{"compound": "cubic LiPtAl₂ intermetallic", "space_group": "Fm3̄m", "method": "PBEsol + Boltzmann transport with electron-phonon scattering", "remark": "the same calculation in r2SCAN missed its lab check on Hall coefficients for a constant mean free path", "weak-field ordinary Hall coefficient at 295 K [×10⁻¹⁰ m³/C]": 1.82, "295 K carrier Hall mobility (phonon scattering only) [cm²/Vs]": 29}
{"compound": "hexagonal yttrium copper silicide YCuSi", "space_group": "P6₃/mmc", "system": "r2SCAN structure", "method": "PBEsol + Boltzmann transport with a constant relaxation time", "remark": "the same calculation in r2SCAN missed its lab check on Hall coefficients for a constant mean free path; the mean Hall coefficient's sign depends on the scattering that is assumed", "ordinary Hall effect (OHE) coefficient in a weak a-axis magnetic field at 295 K (negative for electrons) [×10⁻¹⁰ m³/C]": 8.12, "ordinary Hall coefficient R_0 in the low-field limit (T = 295 K, H ∥ c, negative for electrons) [×10⁻¹⁰ m³/C]": 12.4, "directionally averaged low-field Hall coefficient R_0 at T = 295 K [×10⁻¹⁰ m³/C]": 9.56}
{"compound": "cubic ruthenium zinc antimonide Ru₉Zn₇Sb₈", "space_group": "Fm3̄m", "system": "r2SCAN structure", "method": "LAK + Boltzmann transport with a constant relaxation time", "remark": "the same calculation in r2SCAN missed its lab check on Hall coefficients for a constant mean free path; the mean Hall coefficient's sign depends on the scattering that is assumed", "weak-field ordinary Hall coefficient at 295 K [×10⁻¹⁰ m³/C]": -1.80}
{"compound": "tetragonal lanthanum gallium chloride La₃Ga₄Cl", "space_group": "I4/mcm", "system": "r2SCAN structure", "method": "HSE06 + Boltzmann transport with a constant relaxation time", "remark": "the same calculation in r2SCAN missed its lab check on Hall coefficients for a constant mean free path; the mean Hall coefficient's sign depends on the scattering that is assumed", "ordinary Hall effect (OHE) coefficient in a weak a-axis magnetic field at 295 K (negative for electrons) [×10⁻¹⁰ m³/C]": -2.33, "ordinary Hall coefficient R_0 in the low-field limit (T = 295 K, H ∥ c, negative for electrons) [×10⁻¹⁰ m³/C]": 22.4, "directionally averaged low-field Hall coefficient R_0 at T = 295 K [×10⁻¹⁰ m³/C]": 5.90}
{"compound": "hexagonal CaGaSn intermetallic", "space_group": "P6₃/mmc", "system": "r2SCAN structure", "method": "r²SCAN + Boltzmann transport with a constant mean free path", "remark": "this method missed its lab check; a component's sign depends on the scattering that is assumed", "ordinary Hall effect (OHE) coefficient in a weak a-axis magnetic field at 295 K (negative for electrons) [×10⁻¹⁰ m³/C]": -40.1, "ordinary Hall coefficient R_0 in the low-field limit (T = 295 K, H ∥ c, negative for electrons) [×10⁻¹⁰ m³/C]": -28.0, "directionally averaged low-field Hall coefficient R_0 at T = 295 K [×10⁻¹⁰ m³/C]": -36.0}
{"compound": "tetragonal Li₂Sr₃ intermetallic", "space_group": "P4₂/mnm", "system": "r2SCAN structure", "method": "PBEsol + Boltzmann transport with a constant mean free path", "remark": "the same calculation in r2SCAN missed its lab check; the structure isn't fully relaxed; the mean Hall coefficient's sign depends on the scattering that is assumed", "ordinary Hall effect (OHE) coefficient in a weak a-axis magnetic field at 295 K (negative for electrons) [×10⁻¹⁰ m³/C]": 11.8, "ordinary Hall coefficient R_0 in the low-field limit (T = 295 K, H ∥ c, negative for electrons) [×10⁻¹⁰ m³/C]": -12.8, "directionally averaged low-field Hall coefficient R_0 at T = 295 K [×10⁻¹⁰ m³/C]": 3.58}
{"compound": "monoclinic Nb₆C₅", "space_group": "C2/m", "system": "r2SCAN structure, axes c < a < b", "method": "r²SCAN + spin-orbit coupling + Boltzmann transport with a constant relaxation time", "remark": "the same calculation in r2SCAN missed its lab check on Hall coefficients for a constant mean free path", "directionally averaged low-field Hall coefficient R_0 at T = 295 K [×10⁻¹⁰ m³/C]": -1.74}
{"compound": "tetragonal tantalum nitride Ta₄N₅", "space_group": "I4/m", "system": "r2SCAN structure", "method": "r²SCAN + spin-orbit coupling + Boltzmann transport with a constant relaxation time", "remark": "the same calculation in r2SCAN missed its lab check on Hall coefficients for a constant mean free path; so anisotropic that a polycrystal's value can lie far from the mean", "ordinary Hall effect (OHE) coefficient in a weak a-axis magnetic field at 295 K (negative for electrons) [×10⁻¹⁰ m³/C]": -1.38, "ordinary Hall coefficient R_0 in the low-field limit (T = 295 K, H ∥ c, negative for electrons) [×10⁻¹⁰ m³/C]": -7.60, "directionally averaged low-field Hall coefficient R_0 at T = 295 K [×10⁻¹⁰ m³/C]": -3.46}
{"compound": "hexagonal TaZn₂ intermetallic", "space_group": "P6₃/mmc", "system": "r2SCAN structure", "method": "r²SCAN + Boltzmann transport with a constant mean free path", "remark": "this method missed its lab check; the mean Hall coefficient's sign depends on the scattering that is assumed; the bands' parts of the mean Hall coefficient nearly cancel, so unequal scattering could change even its sign", "ordinary Hall effect (OHE) coefficient in a weak a-axis magnetic field at 295 K (negative for electrons) [×10⁻¹⁰ m³/C]": 7.72, "ordinary Hall coefficient R_0 in the low-field limit (T = 295 K, H ∥ c, negative for electrons) [×10⁻¹⁰ m³/C]": -3.61, "directionally averaged low-field Hall coefficient R_0 at T = 295 K [×10⁻¹⁰ m³/C]": 3.95}
{"compound": "orthorhombic lithium strontium germanide LiSr₂Ge₃", "space_group": "Fmmm", "system": "r2SCAN structure, axes a < b < c", "method": "LAK + Boltzmann transport with a constant relaxation time", "remark": "the same calculation in r2SCAN missed its lab check on Hall coefficients for a constant mean free path; the mean Hall coefficient's sign depends on the scattering that is assumed; so anisotropic that a polycrystal's value can lie far from the mean", "ordinary Hall effect (OHE) coefficient in a weak a-axis magnetic field at 295 K (negative for electrons) [×10⁻¹⁰ m³/C]": -4.31, "ordinary R_H (B ∥ b, B → 0, 295 K) [×10⁻¹⁰ m³/C]": -19.0, "ordinary Hall coefficient R_0 in the low-field limit (T = 295 K, H ∥ c, negative for electrons) [×10⁻¹⁰ m³/C]": 57.9, "directionally averaged low-field Hall coefficient R_0 at T = 295 K [×10⁻¹⁰ m³/C]": 11.6}
{"compound": "MoSi2-type Hf₂Cu", "system": "r2SCAN structure", "method": "r²SCAN + spin-orbit coupling + Boltzmann transport with a constant relaxation time", "remark": "the same calculation in r2SCAN missed its lab check on Hall coefficients for a constant mean free path; a component's sign depends on the scattering that is assumed", "ordinary Hall effect (OHE) coefficient in a weak a-axis magnetic field at 295 K (negative for electrons) [×10⁻¹⁰ m³/C]": 2.64, "ordinary Hall coefficient R_0 in the low-field limit (T = 295 K, H ∥ c, negative for electrons) [×10⁻¹⁰ m³/C]": -0.063, "directionally averaged low-field Hall coefficient R_0 at T = 295 K [×10⁻¹⁰ m³/C]": 1.74}
{"compound": "L12 ZrIr₃", "method": "PBEsol + Boltzmann transport with electron-phonon scattering", "remark": "the same calculation in r2SCAN missed its lab check on Hall coefficients for a constant mean free path", "weak-field ordinary Hall coefficient at 295 K [×10⁻¹⁰ m³/C]": 3.62, "295 K carrier Hall mobility (phonon scattering only) [cm²/Vs]": 37}